formula & space group & theory & remark & result & experiment \\
\hline
BaCaSn & P4/nmm, no. 129 & r2SCAN & - & highest phonon frequency 216 cm-1; mean phonon frequency 103 cm-1; Debye temperature of the mean phonon frequency 198 K; widest phonon gap 0 cm-1; zero point energy 19.2 meV/atom; isochoric specific heat at 298 K 0.246 J/(g K) & - \\
In2S & P31m, no. 157 & r2SCAN+rVV10 & may be too low, without LO-TO splitting & highest phonon frequency 209 cm-1 & - \\
NbO2 & I41/a, no. 88 & r2SCAN & - & highest phonon frequency 768 cm-1; mean phonon frequency 366 cm-1; Debye temperature of the mean phonon frequency 702 K; widest phonon gap 76 cm-1; zero point energy 68.1 meV/atom; isochoric specific heat at 298 K 0.456 J/(g K) & NbO2 (tetragonal, I41/a): Debye temperature 594.8 K (296 K, from elastic constants, Hill average of measured single-crystal constants) \\
Hf3Si2 & P4/mbm & r2SCAN & - & highest phonon frequency 418 cm-1; mean phonon frequency 206 cm-1; Debye temperature of the mean phonon frequency 395 K; widest phonon gap 141 cm-1; zero point energy 38.3 meV/atom; isochoric specific heat at 298 K 0.191 J/(g K) & - \\
NaSi & C2/c, no. 15 & r2SCAN & - & highest phonon frequency 505 cm-1; mean phonon frequency 188 cm-1; Debye temperature of the mean phonon frequency 361 K; widest phonon gap 102 cm-1; zero point energy 35.0 meV/atom; isochoric specific heat at 298 K 0.894 J/(g K) & - \\
CaAlO(BO3) & Ccc2 & r2SCAN & - & highest phonon frequency 1398 cm-1; highest longitudinal phonon frequency at gamma 1389 cm-1; mean phonon frequency 516 cm-1; Debye temperature of the mean phonon frequency 990 K; widest phonon gap 233 cm-1; zero point energy 96.0 meV/atom & - \\
Li2PtF6 & P42/mnm, no. 136 & r2SCAN & - & highest phonon frequency 641 cm-1; highest longitudinal phonon frequency at gamma 641 cm-1; mean phonon frequency 320 cm-1; Debye temperature of the mean phonon frequency 614 K; widest phonon gap 49 cm-1; zero point energy 59.5 meV/atom & - \\
LaSF & P63/mmc, no. 194 & r2SCAN & - & highest phonon frequency 403 cm-1; highest longitudinal phonon frequency at gamma 403 cm-1; mean phonon frequency 200 cm-1; Debye temperature of the mean phonon frequency 383 K; widest phonon gap 20 cm-1; zero point energy 37.2 meV/atom & - \\
vacancy-ordered double perovskite Cs2SnBr6 & Fm-3m & r2SCAN+rVV10 & - & highest phonon frequency 230 cm-1; highest longitudinal phonon frequency at gamma 229 cm-1; mean phonon frequency 95 cm-1; Debye temperature of the mean phonon frequency 182 K; widest phonon gap 21 cm-1; zero point energy 17.6 meV/atom & - \\
witherite (BaCO3) & Pnma, no. 62 & r2SCAN & - & highest phonon frequency 1532 cm-1; highest longitudinal phonon frequency at gamma 1532 cm-1; mean phonon frequency 504 cm-1; Debye temperature of the mean phonon frequency 967 K; widest phonon gap 418 cm-1; zero point energy 93.8 meV/atom & - \\
Al2O3 & Pna21, no. 33 & r2SCAN & - & highest phonon frequency 952 cm-1; highest longitudinal phonon frequency at gamma 952 cm-1; mean phonon frequency 495 cm-1; Debye temperature of the mean phonon frequency 950 K; widest phonon gap 0 cm-1; zero point energy 92.1 meV/atom & Al2O3 (phase not stated): Debye temperature 1045 K \\
Na2PtC2 & P-3m1, no. 164 & r2SCAN & - & highest phonon frequency 1862 cm-1; mean phonon frequency 345 cm-1; Debye temperature of the mean phonon frequency 662 K; widest phonon gap 1144 cm-1; zero point energy 64.2 meV/atom; isochoric specific heat at 298 K 0.382 J/(g K) & - \\
Gd3Al5O12 garnet & - & r2SCAN & - & highest phonon frequency 851 cm-1; mean phonon frequency 421 cm-1; Debye temperature of the mean phonon frequency 807 K; widest phonon gap 39 cm-1; zero point energy 78.2 meV/atom; isochoric specific heat at 298 K 0.441 J/(g K) & - \\
ordered Sr0.75Ca0.25S & Cmmm, no. 65 & r2SCAN+rVV10 & - & highest phonon frequency 310 cm-1; highest longitudinal phonon frequency at gamma 310 cm-1; mean phonon frequency 172 cm-1; Debye temperature of the mean phonon frequency 330 K; widest phonon gap 0 cm-1; zero point energy 32.0 meV/atom & - \\
ZnO & R3m, no. 160 & r2SCAN & - & highest phonon frequency 564 cm-1; highest longitudinal phonon frequency at gamma 564 cm-1; mean phonon frequency 318 cm-1; Debye temperature of the mean phonon frequency 611 K; widest phonon gap 115 cm-1; zero point energy 59.2 meV/atom & ZnO (wurtzite, P63mc): zone-centre LO phonon 590 cm⁻¹ (single crystal, 298 K, E1, Raman scattering), Debye temperature 416 K (extrapolated to 0 K) \\
Pd2Sc2O7 & Fd-3m & r2SCAN & - & highest phonon frequency 746 cm-1; mean phonon frequency 398 cm-1; Debye temperature of the mean phonon frequency 764 K; widest phonon gap 50 cm-1; zero point energy 74.1 meV/atom; isochoric specific heat at 298 K 0.482 J/(g K) & - \\
BaMn2Bi2 & I4/mmm, no. 139 & r2SCAN+rVV10 & may be too low, without LO-TO splitting & highest phonon frequency 190 cm-1 & - \\
BiCuO3 & P21/c & r2SCAN & - & highest phonon frequency 676 cm-1; highest longitudinal phonon frequency at gamma 661 cm-1; mean phonon frequency 324 cm-1; Debye temperature of the mean phonon frequency 622 K; widest phonon gap 34 cm-1; zero point energy 60.3 meV/atom & - \\
ordered AuTe0.5S0.5 & Cm, no. 8 & r2SCAN+rVV10 & may be too low, without LO-TO splitting & highest phonon frequency 321 cm-1 & - \\
Sm(OH)2Cl & Pnma, no. 62 & r2SCAN & - & highest phonon frequency 3734 cm-1; highest longitudinal phonon frequency at gamma 3734 cm-1; mean phonon frequency 731 cm-1; Debye temperature of the mean phonon frequency 1402 K; widest phonon gap 2854 cm-1; zero point energy 135.9 meV/atom & - \\
Ba2Co(OH)6 & P21/c, no. 14 & r2SCAN+U & - & highest phonon frequency 3735 cm-1; highest longitudinal phonon frequency at gamma 3735 cm-1; mean phonon frequency 814 cm-1; Debye temperature of the mean phonon frequency 1561 K; widest phonon gap 2728 cm-1; zero point energy 151.3 meV/atom & - \\
Hf2ZrC2 & R-3m, no. 166 & r2SCAN & - & highest phonon frequency 636 cm-1; mean phonon frequency 319 cm-1; Debye temperature of the mean phonon frequency 612 K; widest phonon gap 183 cm-1; zero point energy 59.3 meV/atom; isochoric specific heat at 298 K 0.210 J/(g K) & - \\
Ga4AlSb5 & R3m & r2SCAN+rVV10 & - & highest phonon frequency 333 cm-1; highest longitudinal phonon frequency at gamma 332 cm-1; mean phonon frequency 159 cm-1; Debye temperature of the mean phonon frequency 304 K; widest phonon gap 72 cm-1; zero point energy 29.5 meV/atom & - \\
Ba2CuOsO6 & I4/mmm, no. 139 & r2SCAN & may be too low, without LO-TO splitting & highest phonon frequency 680 cm-1 & - \\
InP4N7 & Pmn21 & r2SCAN & - & highest phonon frequency 1358 cm-1; highest longitudinal phonon frequency at gamma 1358 cm-1; mean phonon frequency 579 cm-1; Debye temperature of the mean phonon frequency 1111 K; widest phonon gap 173 cm-1; zero point energy 107.7 meV/atom & - \\
HgSe & Pnma, no. 62 & r2SCAN+rVV10 & - & highest phonon frequency 197 cm-1 & - \\
Rb2CeO3 & C2/m, no. 12 & r2SCAN & - & highest phonon frequency 520 cm-1; mean phonon frequency 208 cm-1; Debye temperature of the mean phonon frequency 399 K; widest phonon gap 7 cm-1; zero point energy 38.7 meV/atom; isochoric specific heat at 298 K 0.375 J/(g K) & - \\
SrMnIrO6 & P312 & r2SCAN+U & - & highest phonon frequency 718 cm-1; mean phonon frequency 375 cm-1; Debye temperature of the mean phonon frequency 719 K; widest phonon gap 100 cm-1; zero point energy 69.7 meV/atom; isochoric specific heat at 298 K 0.388 J/(g K) & - \\
V8C7 & P4332, no. 212 & r2SCAN & - & highest phonon frequency 816 cm-1; mean phonon frequency 452 cm-1; Debye temperature of the mean phonon frequency 867 K; widest phonon gap 163 cm-1; zero point energy 84.0 meV/atom; isochoric specific heat at 298 K 0.515 J/(g K) & - \\
wurtsalt ZnZrN2 & P3m1 & r2SCAN & - & highest phonon frequency 735 cm-1; highest longitudinal phonon frequency at gamma 735 cm-1; mean phonon frequency 340 cm-1; Debye temperature of the mean phonon frequency 651 K; widest phonon gap 60 cm-1; zero point energy 63.1 meV/atom & - \\
MgNiO3 & R-3 & r2SCAN+U & - & highest phonon frequency 719 cm-1; highest longitudinal phonon frequency at gamma 709 cm-1; mean phonon frequency 441 cm-1; Debye temperature of the mean phonon frequency 845 K; widest phonon gap 27 cm-1; zero point energy 81.9 meV/atom & - \\
Sr4Cu2WMoO12 & P4/m, no. 83 & r2SCAN & - & highest phonon frequency 839 cm-1; mean phonon frequency 311 cm-1; Debye temperature of the mean phonon frequency 597 K; widest phonon gap 44 cm-1; zero point energy 57.8 meV/atom; isochoric specific heat at 298 K 0.423 J/(g K) & - \\